First-principles data

r2SCAN gives SrCaYRuO6 (Pc) (at 300 K) a frequency below which heat is carried in 100 nm grains (50%) of 68 cm-1 and a frequency below which heat is carried in 100 nm grains (90%) of 199 cm-1.
r2SCAN+rVV10 gives Ba₄O₃ (No. 215) (at 300 kelvin) a cubic forces at classical thermal displacements percent of harmonic of 25, a four phonon percent of heat carrying phonons scattering of 7 and a tunnelling percent of conductivity of 2.